DFT results

According to optB88-vdW, Pd₈Te [#139] (uniaxially strained by +2% along [001]) has a near-Fermi-level density of states (DOS, window half-width ≈ 0.2 eV) of 1.042 states/eV per atom.
According to r2SCAN meta-GGA, CsRb₂InBr₄ [#10] (remark: without LO-TO splitting) has a highest-frequency Γ mode without LO–TO splitting of 101 cm⁻¹.